First-principles data

| Compound | Symmetry | System | Method | Remark | Substitutional energy [eV] |
|---|---|---|---|---|---|
| K₂As₂SnS₆ | P3̄, #147 | cadmium atom occupying an arsenic lattice site, 1 in 6 | r2SCAN+rVV10 | doubtful: it includes the strain energy of another functional's geometry | 1.59 |